DFT results

* RuSi in Pm$\bar{3}$m, vacancy-mediated vanadium diffusion, Ru sublattice, paired with V_Ru, rich limits at the elemental references or the onset of spontaneous vacancy formation, other compounds not considered: PBEsol on r²SCAN geometries (remark: the same calculation in r2SCAN missed its lab check; an upper bound; diffusion in real samples may be far faster) activation energy of diffusion with equilibrium vacancies (Ru-rich) 4.99 eV, activation energy of diffusion with equilibrium vacancies (Si-rich) 4.07 eV
* H diffusion along the Σ19 (116)[1-10] symmetric tilt grain boundary in bcc Mo: r2SCAN (remark: this method missed its lab check) energy of the substitutional H above the most stable state of H there 1.02 eV, energy of the interstitial H above the most stable state of H there 0.00 eV
* amorphous indium-gallium oxide (2:1 In:Ga), O atom (neighbours Ga at 2.03 Å (which has 5 O), In at 2.08 Å (4 O), In at 2.14 Å (6 O); 2.39 Å from the defect) at an O vacancy (charge +2; the missing O was bonded to 4 In; nearest metals In at 2.2 Å, In at 2.4 Å, In at 2.6 Å, In at 2.7 Å and In at 3.5 Å), broadening of 1 eV, energy axis shifted so the ZnO peak matches experiment: r²SCAN with half a core hole (remark: not checked against measurements; a learned potential made the glass) peak cross-section of the O K-edge absorption (1st of 4 peaks) 0.91 Mb, peak cross-section of the O K-edge absorption (2nd of 4 peaks) 0.90 Mb, peak cross-section of the O K-edge absorption (3rd of 4 peaks) 0.94 Mb, peak cross-section of the O K-edge absorption (4th of 4 peaks) 0.69 Mb
* N$_2$O on a suspended single layer of WSe$_2$, non-dissociative adsorption, θ = 0.66 nm⁻²: r²SCAN+rVV10 deformation energy of the surface 0.00 eV, deformation energy of the adsorbate 0.00 eV, interaction energy of the deformed adsorbate and surface -0.18 eV, nonlocal dispersion term of the adsorption energy -0.12 eV, zero-point energy change on adsorption 0.01 eV, highest harmonic wavenumber of the adsorbate 2334 cm-1
* m-ZrO$_2$, Ir replacing Zr, spin state with total moment 2 μB for defect charge +1 and 1 μB for defect charge 0: DD-r²SCAN (remark: the spin is unsure; such values missed their lab check) relaxation energy (charge +1, from the geometry of charge 0) 0.86 eV, Huang Rhys factor (charge +1, from the geometry of charge 0) 16, effective phonon energy (charge +1, along the +1/0 configuration coordinate) 45 meV, relaxation energy (charge 0, from the geometry of charge +1) 0.89 eV, Huang Rhys factor (charge 0, from the geometry of charge +1) 18, effective phonon energy (charge 0, along the +1/0 configuration coordinate) 43 meV
* one Re atom on a free-standing trigonal-prismatic (1H) WSe$_2$ monolayer missing one Se atom from its upper face, relaxed adsorption configuration, approached from below: r²SCAN+rVV10 (remark: this method missed its lab check) height above the sheet's mid-plane -1.48 Å
* V_O near the a-SiO$_2$/a-InGaZnO$_4$ interface, d$_{int}$ = 0.1 Å (in a-SiO$_2$, from interface #2): TASK (remark: one site in one model; a metastable level in HSE06; a nearby site is lower; a lower state of another sort isn't counted; the same calculation in HSE06 missed its lab check) transition level above valence band of amorphous InGaZnO4 (+2/+1) 1.83 eV
* amorphous GeS$_2$ network, reaction S-S + NH3 → S-NH2 + H-S of one molecule with one S-S bond, representative 2.02 Å S–S bond, attacked S with 1 S + 1 Ge neighbours, leaving S with 1 S + 1 Ge at 105° to the bond: r²SCAN+rVV10 (remark: a learned potential made the glass; the highest of 2 saddles) zero-point correction to the transition-state energy (relative to the free gas and the empty glass) -0.06 eV
* clean m-HfO$_2$(001), C atom (bonded to H, 2 C and Co; one of 5 alike) of intact adsorbed CoCp(CO)2, surface coverage 0.95 nm⁻²: r²SCAN ΔSCF on r²SCAN+rVV10 geometries (remark: not checked against measurements; the surface is metastable, as it has a lower form; a bond of the surface opens) initial-state part of the C 1s shift (relative to C bonded to H, 2 C and Co in gaseous CoCp(CO)2) 0.34 eV
* gas-phase dissociative electron attachment e⁻ + Cu(nacnac)(OH2) → Cu(OH2) + nacnac⁻, nacnac: N,N'-dimethyl-2,4-pentanediiminato: PBE0-D3(BJ)//ωB97X-D3(BJ) (remark: not checked against measurements) thermochemical threshold energy at 0 K 1.87 eV
* gas-phase ligand exchange Ti(N(CH3)2)2Cl2 + Zn(C2H5)2 → Ti(N(CH3)2)2(C2H5)Cl + Zn(C2H5)Cl: PW6B95-D3(BJ)//ωB97X-D3(BJ) (remark: not checked against measurements) reaction enthalpy at 298 K 25.6 kJ/mol
* Al(C2H5)F2 adsorbed on Al-terminated NiAl(100): RPBE//rev-vdW-DF2 (remark: the same calculation in rev-vdW-DF2 missed its lab check on binding energies) harmonic free energy of adsorption at 10 Pa (200 °C) -0.46 eV, harmonic free energy of adsorption at 10 Pa (300 °C) -0.19 eV, harmonic free energy of adsorption at 10 Pa (400 °C) 0.08 eV
* amorphous gallium-zinc oxide (1:5 Ga:Zn), O atom (bonded to 2 Ga and 1 Zn; 1.56 Å from the defect) at an O vacancy (charge +2; the missing O was bonded to 1 Ga and 3 Zn; nearest metals Zn at 2.0 Å, Zn at 2.4 Å, Zn at 2.6 Å, Ga at 2.6 Å and Zn at 3.0 Å): r2SCAN (remark: such values missed their lab check; a learned potential made the glass) quadrupole coupling C_Q of ¹⁷O 4.79 MHz, field-gradient asymmetry η 0.22
* SiH$_2$I$_2$* → SiH$_2$I* + I* on Si-terminated C54-TiSi$_2$(111) with 15.4 F/nm² preadsorbed, supercell area of 1.36 nm²: harmonic transition-state theory on r²SCAN+rVV10//rev-vdW-DF2 (remark: the same calculation in rev-vdW-DF2 missed its lab check on clean surfaces' barriers; the layer has a lower arrangement that the search missed; the surface itself rearranges; counts from the reactant's rearranged layer; the top may be too high, as its layer is in a higher form than the reactant's; may include a further rebuilding of the surface) log10 of the reaction probability per collision from the gas (300 °C, if the layer doesn't block it) -24.6
* Pt(111)/w-AlN(0001)/Pt(111) capacitor in short circuit, 8 cation planes thick, fcc Pt strained to fit the film, single domain, with 1/3 O added for each outermost cation at its top interface, polarized away from the top interface: TASK on r²SCAN+rVV10 geometries (remark: not checked against measurements; an electrode reconstructed; an interface reacted; an electrode reconstructed in the reference capacitor) shift of the top interface's electron barrier from the stoichiometric interface's -0.16 eV
* one H2S molecule on free-standing pristine hexagonal bilayer SiO2, in its well within the opening: r²SCAN+rVV10 widening of the opening (mean in-plane move of the nearest O atoms away from the guest) 0.10 Å, widening of the opening (mean in-plane move of the nearest Si atoms away from the guest) 0.03 Å